r2SCAN+rVV10 gives RbLuZnSe₃ (Cmcm) a Rb 4p PDOS per atom integrated over occupied states of 6.0, a centre of gravity of the occupied Rb 4p states with respect to the top of the valence band of -10.56 eV, a Lu 5d PDOS per atom integrated over occupied states of 2.0, a Lu 4f PDOS per atom integrated over occupied states of 14, a centre of gravity of the occupied Lu 4f states with respect to the top of the valence band of -4.29 eV and a Zn 3d PDOS per atom integrated over occupied states of 10.
r2SCAN+U predicts that CrTa₂O₅N (P1) has a Cr 3d PDOS per atom integrated over occupied states of 4.1, a centre of gravity of the occupied Cr 3d states with respect to the top of the valence band of -2.42 eV, a Ta 5d PDOS per atom integrated over occupied states of 2.3, a centre of gravity of the occupied Ta 5d states with respect to the top of the valence band of -4.58 eV, an O 2p PDOS per atom integrated over occupied states of 4.9 and a centre of gravity of the occupied O 2p states with respect to the top of the valence band of -3.78 eV.
r²SCAN gives Cs₂YCd₃F₁₂ (R3̄m) a F 2p PDOS per atom integrated over occupied states of 5.7 and a F 2p-band center vs. EF (occupied states) of -1.75 eV.
r²SCAN predicts that CaLaMg₄Pt₂ (Amm2) has a La 5d PDOS per atom integrated over occupied states of 2.7, a La 5d-band center vs. EF (occupied states) of -2.03 eV, a La 4f PDOS per atom integrated over occupied states of 0.2, a La 4f-band center vs. EF (occupied states) of -1.84 eV, a Pt 5d PDOS per atom integrated over occupied states of 9.4 and a Pt 5d-band center vs. EF (occupied states) of -3.36 eV.
r²SCAN predicts that WCrMnGa (F4̄3m) has a W 5d PDOS per atom integrated over occupied states of 4.9, a W 5d-band center vs. EF (occupied states) of -3.37 eV, a Cr 3d PDOS per atom integrated over occupied states of 5.3, a Cr 3d-band center vs. EF (occupied states) of -2.39 eV, a Mn 3d PDOS per atom integrated over occupied states of 5.9 and a Mn 3d-band center vs. EF (occupied states) of -2.36 eV.
r2SCAN+U predicts that K₂FeIrO₆ (Fm3̄m) has a K 3p PDOS per atom integrated over occupied states of 5.9, a K 3p-band center vs. EF (occupied states) of -11.55 eV, a Fe 3d PDOS per atom integrated over occupied states of 5.7, a Fe 3d-band center vs. EF (occupied states) of -6.01 eV, an Ir 5d PDOS per atom integrated over occupied states of 5.9 and an Ir 5d-band center vs. EF (occupied states) of -5.83 eV.
r²SCAN predicts that BaSr2Mg (P4mm) has a Ba 5p PDOS per atom integrated over occupied states of 6.0 and a Ba 5p-band center vs. EF (occupied states) of -14.46 eV.
r²SCAN gives Ag2HgOCl2 (Cmc21) a Cl 3p PDOS per atom integrated over occupied states of 5.6 and a centre of gravity of the occupied Cl 3p states with respect to the top of the valence band of -2.93 eV.
r2SCAN+rVV10 gives Y₅SnS₅ (C2/m) an Y 4d PDOS per atom integrated over occupied states of 1.9, a Sn 5s PDOS per atom integrated over occupied states of 1.3, a Sn 5s-band center vs. EF (occupied states) of -7.83 eV, a Sn 5p PDOS per atom integrated over occupied states of 3.2, a Sn 5p-band center vs. EF (occupied states) of -1.96 eV and a S 3p PDOS per atom integrated over occupied states of 4.7.
r2SCAN+rVV10 gives Hg₃ReF₆ (C2/m) a Hg 5d PDOS per atom integrated over occupied states of 10, a Hg 5d-band center vs. EF (occupied states) of -7.05 eV, a Re 5d PDOS per atom integrated over occupied states of 4.0, a Re 5d-band center vs. EF (occupied states) of -5.31 eV, a F 2p PDOS per atom integrated over occupied states of 5.5 and a F 2p-band center vs. EF (occupied states) of -5.54 eV.
r²SCAN gives NaGa(SeO₃)₂ (Pnma) an O 2p PDOS per atom integrated over occupied states of 4.9 and a centre of gravity of the occupied O 2p states with respect to the top of the valence band of -2.69 eV.
r²SCAN predicts that SmPtGe (Pnma) has a Sm 5d PDOS per atom integrated over occupied states of 2.1, a Sm 5d-band center vs. EF (occupied states) of -2.77 eV, a Pt 5d PDOS per atom integrated over occupied states of 8.9, a Pt 5d-band center vs. EF (occupied states) of -3.57 eV, a Ge 4s PDOS per atom integrated over occupied states of 1.4 and a Ge 4s-band center vs. EF (occupied states) of -8.93 eV.
r²SCAN predicts that Na₃PaNp₂N₆ (C2/m) has a Pa 6d PDOS per atom integrated over occupied states of 1.9, a centre of gravity of the occupied Pa 6d states with respect to the top of the valence band of -3.43 eV, a Pa 5f PDOS per atom integrated over occupied states of 1.6, a centre of gravity of the occupied Pa 5f states with respect to the top of the valence band of -2.08 eV, a Np 6d PDOS per atom integrated over occupied states of 1.8 and a centre of gravity of the occupied Np 6d states with respect to the top of the valence band of -3.39 eV.
r²SCAN predicts that Ti4Nb4Ru (Fmmm) has a Ti 3d PDOS per atom integrated over occupied states of 2.8, a Ti 3d-band center vs. EF (occupied states) of -1.46 eV, a Nb 4d PDOS per atom integrated over occupied states of 4.4, a Nb 4d-band center vs. EF (occupied states) of -1.74 eV, a Ru 4d PDOS per atom integrated over occupied states of 7.3 and a Ru 4d-band center vs. EF (occupied states) of -2.77 eV.
r²SCAN gives BaAlSi (P6₃/mmc) a Ba 5p PDOS per atom integrated over occupied states of 6.0, a Ba 5p-band center vs. EF (occupied states) of -13.76 eV, an Al 3p PDOS per atom integrated over occupied states of 2.5, an Al 3p-band center vs. EF (occupied states) of -3.01 eV, a Si 3p PDOS per atom integrated over occupied states of 3.5 and a Si 3p-band center vs. EF (occupied states) of -2.66 eV.
r²SCAN gives BaIn2As2O7 (R32) an As 4s PDOS per atom integrated over occupied states of 1.3, a centre of gravity of the occupied As 4s states with respect to the top of the valence band of -6.60 eV, an As 4p PDOS per atom integrated over occupied states of 1.7, a centre of gravity of the occupied As 4p states with respect to the top of the valence band of -3.48 eV, an O 2p PDOS per atom integrated over occupied states of 5.0 and a centre of gravity of the occupied O 2p states with respect to the top of the valence band of -2.55 eV.
r2SCAN+rVV10 gives C₁₇H₁₃CuN₃O₆ (C2) a N 2p PDOS per atom integrated over occupied states of 3.1, a centre of gravity of the occupied N 2p states with respect to the top of the valence band of -5.62 eV, a H 1s PDOS per atom integrated over occupied states of 0.6, a centre of gravity of the occupied H 1s states with respect to the top of the valence band of -6.37 eV, a Cu 3d PDOS per atom integrated over occupied states of 9.3 and a centre of gravity of the occupied Cu 3d states with respect to the top of the valence band of -2.07 eV.
r2SCAN+U+rVV10 predicts that Ca₃MnI₈ (R3̄m) has a Mn 3d PDOS per atom integrated over occupied states of 5.3, a centre of gravity of the occupied Mn 3d states with respect to the top of the valence band of -3.73 eV, an I 5p PDOS per atom integrated over occupied states of 5.6 and a centre of gravity of the occupied I 5p states with respect to the top of the valence band of -1.49 eV.
r²SCAN predicts that CrRu₂Ir (P4/mmm) has a Cr 3d PDOS per atom integrated over occupied states of 4.9, a Cr 3d-band center vs. EF (occupied states) of -2.27 eV, a Ru 4d PDOS per atom integrated over occupied states of 7.2, a Ru 4d-band center vs. EF (occupied states) of -3.03 eV, an Ir 5d PDOS per atom integrated over occupied states of 7.8 and an Ir 5d-band center vs. EF (occupied states) of -3.54 eV.
r²SCAN gives Ca₂RhPt₂ (Immm) a Rh 4d PDOS per atom integrated over occupied states of 8.6, a Rh 4d-band center vs. EF (occupied states) of -1.74 eV, a Pt 5d PDOS per atom integrated over occupied states of 9.2 and a Pt 5d-band center vs. EF (occupied states) of -3.13 eV.
r2SCAN+rVV10 predicts that Rb₃La₂NpTe₆ (C2/m) has a Np 5f PDOS per atom integrated over occupied states of 4.2, a centre of gravity of the occupied Np 5f states with respect to the top of the valence band of -0.46 eV, a Te 5s PDOS per atom integrated over occupied states of 1.7, a centre of gravity of the occupied Te 5s states with respect to the top of the valence band of -10.20 eV, a Te 5p PDOS per atom integrated over occupied states of 4.8 and a centre of gravity of the occupied Te 5p states with respect to the top of the valence band of -1.86 eV.
r²SCAN predicts that M-type ErTaO₄ has an Er 5d PDOS per atom integrated over occupied states of 1.1, a centre of gravity of the occupied Er 5d states with respect to the top of the valence band of -2.97 eV, a Ta 5d PDOS per atom integrated over occupied states of 2.4, a centre of gravity of the occupied Ta 5d states with respect to the top of the valence band of -3.50 eV, an O 2p PDOS per atom integrated over occupied states of 4.9 and a centre of gravity of the occupied O 2p states with respect to the top of the valence band of -2.21 eV.
r²SCAN gives Na₄(O₂)₃ (Cc) an O 2p PDOS per atom integrated over occupied states of 4.4 and an O 2p-band center vs. EF (occupied states) of -4.03 eV.
r²SCAN gives La₄Hf₃O₁₂ (P1̄) a La 5d PDOS per atom integrated over occupied states of 1.1, a centre of gravity of the occupied La 5d states with respect to the top of the valence band of -2.32 eV, a La 4f PDOS per atom integrated over occupied states of 0.2, a centre of gravity of the occupied La 4f states with respect to the top of the valence band of -1.27 eV, a Hf 5d PDOS per atom integrated over occupied states of 1.7 and a centre of gravity of the occupied Hf 5d states with respect to the top of the valence band of -2.73 eV.